First-principles data

Compound, Space group, Functional, Mean distance from the Hg site to its 6 nearest neighbours [Å]
Mg5HgO6, P2/m, GGA-PBE, 2.368